Computed values

AuCu2GaS4 (P1); DFT (r2SCAN); crystallographic density Dx: 5.676 g/cc; average nearest-neighbor distance: 2.286 Å; cell parameter a: 6.517 Å; b-axis length: 6.556 Å; lattice parameter c: 7.572 Å
rhombohedral C3I3N3 (R-3c, #167), under 3 GPa pressure; r2SCAN+rVV10; conduction-band effective mass: 0.91 m0
RbCdInI4Br2 (C2); GLLB-SC; calculated Eg (direct): 3.675 eV
rhombohedral InGa3Sb3As (R3m, #160); DFT (r2SCAN); volume per atom: 28.8 Å^3/atom